Relaxed structures from a DFT study of an O vacancy holding one H in amorphous In-Nb oxide (In:Nb = 5:1)

They can include metastable forms and reference structures, such as a clean host or a free molecule. Learned potentials proposed many of the starting structures, and made any amorphous part.

A periodic cell (HIn50Nb10O99, charge +1), relaxed in HSE06:
160
Lattice="12.8415 0 0 0 12.8415 0 0 0 12.8415" pbc="T T T"
O 4.666 11.047 0.012
O 10.727 2.239 0.221
In 3.902 6.058 0.222
O 6.021 1.685 0.339
O 7.153 8.824 0.38
O 8.3 5.803 0.57
O 5.392 4.64 0.722
O 11.372 5.226 0.767
O 4.307 7.972 0.822
In 9.742 12.715 0.838
In 9.567 4.013 0.868
In 1.595 4.082 0.877
O 0.106 1.15 1.144
O 2.986 2.594 1.137
O 9.832 7.927 1.052
In 0.483 11.715 1.106
O 12.475 9.675 1.211
O 7.596 12.403 1.167
O 2.091 6.027 1.297
O 9.788 10.621 1.302
O 2.544 12.499 1.405
In 1.21 8.008 1.562
In 7.696 10.364 1.732
In 3.773 10.899 1.973
O 7.826 3.438 2.119
Nb 8.507 7 2.107
In 6.789 1.464 2.199
In 11.689 2.036 2.543
In 11.003 8.981 2.476
In 3.546 1.25 2.562
O 0.423 3.689 2.639
O 6.665 6.606 2.597
O 2.477 9.316 2.626
O 5.667 10.049 2.624
O 5.202 12.81 2.608
O 10.116 0.674 2.722
In 5.146 8.005 2.735
O 10.472 3.673 2.823
In 5.935 4.61 2.757
O 12.431 7.361 2.782
In 11.757 5.408 2.903
O 8.215 8.737 2.983
O 0.026 11.784 3.142
O 5.156 2.688 3.238
O 9.563 6.084 3.234
O 4.196 6.045 3.364
In 8.759 3.477 4.044
O 7.968 11.476 3.975
O 7.536 1.538 4.139
O 3.594 11.343 4.236
In 5.809 11.56 4.215
O 12.583 1.399 4.348
O 2.72 1.44 4.424
O 10.58 9.44 4.367
In 1.246 2.974 4.452
In 9.191 0.351 4.592
O 6.931 4.317 4.69
O 4.463 8.459 4.731
In 2.47 9.647 4.766
In 8.487 9.644 4.808
Nb 12.623 12.376 4.804
O 2.432 4.691 5.024
O 12.195 4.825 5.007
Nb 3.437 6.368 5.037
O 2.101 7.594 5.081
In 5.852 2.317 5.209
O 0.454 10.334 5.428
O 9.793 2.419 5.506
O 10.921 12.137 5.543
O 7.584 7.787 5.624
O 5.381 0.268 5.796
O 6.313 10.171 5.792
In 3.22 12.698 5.824
O 5.265 6.488 5.898
In 11.732 8.825 5.906
O 1.032 0.024 6.19
O 10.439 6.922 6.153
Nb 5.732 8.428 6.269
O 4.496 3.515 6.384
O 8.625 0.202 6.643
O 1.446 2.698 6.576
In 6.497 4.997 6.617
Nb 11.921 5.522 6.656
O 9.308 9.496 6.724
O 2.775 10.781 6.839
O 12.782 7.323 6.912
O 7.096 2.956 7.034
Nb 2.854 4.047 7.019
O 3.099 5.941 7.107
Nb 8.887 7.532 7.083
In 9.095 2.329 7.421
In 9.933 11.441 7.371
In 6.708 12.581 7.403
O 8.144 5.886 7.607
O 4.491 8.534 7.608
In 0.814 10.705 7.57
O 10.695 4.603 7.679
O 0.629 4.998 7.694
O 11.697 9.964 7.685
O 3.033 0.857 7.918
Nb 1.238 1.26 7.935
O 7.006 8.279 8.004
In 1.61 7.047 8.136
O 5.242 11.289 8.411
O 8.053 11.286 8.433
O 5.687 5.124 8.635
O 0.357 12.524 8.582
O 6.016 1.136 8.801
O 3.017 3.671 8.804
O 9.771 7.681 8.785
O 1.575 9.041 8.822
In 3.546 9.991 8.786
In 6.545 3.1 9.105
O 0.643 2.411 9.178
O 9.062 1.2 9.274
O 8.678 3.553 9.339
In 6.69 10.061 9.277
O 10.565 11.623 9.345
In 4.372 0.15 9.478
In 9.811 5.385 9.498
In 6.545 6.831 9.504
In 10.826 9.314 9.582
In 0.659 4.418 9.846
O 2.05 6.022 9.886
O 2.872 11.635 9.951
In 3.968 5.041 10.108
O 11.819 5.608 10.245
In 8.741 12.034 10.342
In 12.256 12.207 10.454
O 11.357 1.392 10.715
O 8.196 6.218 10.694
O 6.669 8.598 10.655
O 3.658 8.996 10.708
O 12.447 10.088 10.716
Nb 9.51 2.247 10.841
H 10.637 3.666 10.818
O 6.734 11.63 10.835
O 5.622 3.593 10.866
In 1.564 9.152 11.105
O 9.328 10.065 11.081
O 5.265 6.305 11.243
O 10.696 8.027 11.426
O 0.904 0.488 11.539
O 4.196 0.823 11.456
O 8.978 0.619 11.84
In 8.561 8.145 11.822
O 8.46 3.396 11.962
O 0.452 3.451 11.99
O 3.099 4.409 11.956
In 2.804 12.206 12.007
In 6.903 4.918 12.063
In 11.904 6.517 12.13
Nb 12.5 1.779 12.243
In 5.221 9.08 12.151
O 0.776 7.671 12.342
In 4.431 2.779 12.468
In 11.046 9.94 12.492
In 6.069 12.612 12.482
O 1.703 10.591 12.61
O 11.564 12.075 12.607
